Crystal  Space group  Case  Theory  Remark  Result  observed
As4In7P3  R3m, rhombohedral  neutral V_{In} (site 4 of 7), 42-atom cell  DFT-r2SCAN  -  mean outward shift of the defect site's first shell of neighbours -0.209 Å; largest shift of a host atom 0.281 Å  -
Y3Zn2Ga  P-3m1  (10-10) surface, 8.6 Å film  SOGGA  -  work function 3.43 eV  -
Mo2ReSe8Ta  Pmm2, orthorhombic  neutral V_{Se} (next to 2 Mo and 1 Re), 24-atom cell  rVV10  -  density of states within about 0.4 eV of the Fermi level 0.453 states/eV per atom; net spin moment of the cell 0.000 μB; largest spin moment on one atom 0.000 μB  -
CaNi3Sb2  C2/m, monoclinic  -  DFT-HSE06  -  density of states within about 0.4 eV of the Fermi level 0.468 states/eV per atom  -
lanthanum copper oxytelluride (LaCuOTe)  P4/nmm, tetragonal  neutral V_{O}, 32-atom cell  DFT-r2SCAN  -  calculated widest gap near the Fermi level 0.709 eV; calculated gap between filled and empty levels 0.709 eV  undoped LaCuOTe (P4/nmm): band gap = 2.31 eV (298 K, bulk)
Ag4AuBa5  P4/mmm, tetragonal  (110) face, 8.5 Å film  DFT-HSE06  doubtful: it includes the strain energy of another functional's geometry  surface energy 0.42 J/m²  -
CSi11  P-4m2, tetragonal  neutral Cu_{i}, 48-atom cell, Si-rich  DFT-PBEsol  -  formation energy 1.29 eV  -
MoTaW2  F-43m, cubic  neutral V_{Ta}, 32-atom cell  DFT-r2SCAN  -  density of states within about 0.4 eV of the Fermi level 0.564 states/eV per atom  -
Al8Mo2W  C2/m, monoclinic  (100) face, 9.0 Å film  r²SCAN+SOC  -  density of states within about 0.2 eV of the Fermi level 0.542 states/eV per atom  -
Al3Ir  P63/mmc, hexagonal  Li_{Ir}, 12.5% Li  MS-B86bl  -  density of states within about 0.4 eV of the Fermi level 0.262 states/eV per atom  -
DyAsO4  I41/amd  (110) surface, 5.0 Å film  DFT-HSE06  doubtful: it includes the strain energy of another functional's geometry  surface energy 0.75 J/m²  -
Sr2SnF8  C2/m  Sb substituting for Sn, 1 in 4  DFT-PBEsol  -  net spin moment of the cell 1 μB; largest spin moment on one atom 0.210 μB  -